Computed values

## S_As at the In0.25Ga0.75As/GaAs(001) interface, 1.56×10¹⁴ per cm²
DFT-r2SCAN results
site energy when replacing arsenic in the interior of GaAs, with the main interface site taken as zero: 0.15 eV
energy on the As site in the eighth atomic layer of GaAs relative to the main interface site: 0.14 eV
total energy with the impurity replacing As in the fourth atomic layer of GaAs minus that with it at the main interface site: 0.13 eV
relative energy (As site in the 2nd atomic layer of GaAs vs. main interface site): 0.12 eV
impurity energy on the As sublattice in the first atomic plane of In0.25Ga0.75As, referenced to the principal interfacial site: 0.00 eV
site energy when replacing arsenic in the interior of In0.25Ga0.75As, with the main interface site taken as zero: -0.05 eV